DFT results

Crystal  Symmetry  Functional  Result
Ag6 Au1 O48 Sc5 Se12  #12  HSEsol  volume 15.0 Å³ per atom
Ga3 La1 O7 Sr1  #35  r²SCAN  bulk modulus 108 GPa
Hg2(HF)(OH)2F2  P21  G₀W₀@r²SCAN  theoretical band gap by G0W0 3.95 eV
N1 Sn1 Te2 Th1  #129  r²SCAN+rVV10  magnetic moment 0.00 μB per atom
Ba1 La2 S1 Sc2 Si2  #123  r²SCAN  magnetic moment 0.23 μB per atom
Bi1 S2(001) slab  #12  r²SCAN+rVV10  surface energy 0.31 J/m²
NiAs-type BeSe  -  r²SCANh  volume 14.8 Å³ per atom
Cd7 Te8 Zn1  #216  r²SCAN+rVV10  shear modulus 15 GPa; Young's modulus 39 GPa